formula	space group	method	result
Y<sub>3</sub>CoGa<sub>3</sub>Si<sub>2</sub>	P-62m	r²SCAN	density of states at the Fermi level 0.23 per eV per atom
Ba<sub>2</sub>PdGe<sub>6</sub>	P-3m1	r²SCAN	number of electrons in occupied 5p states per Ba atom 5.9; centre of gravity of the occupied Ba 5p states with respect to the Fermi energy -13.92 eV; number of electrons in occupied 4d states per Pd atom 9.3; centre of gravity of the occupied Pd 4d states with respect to the Fermi energy -3.57 eV; number of electrons in occupied 4s states per Ge atom 1.6; centre of gravity of the occupied Ge 4s states with respect to the Fermi energy -7.95 eV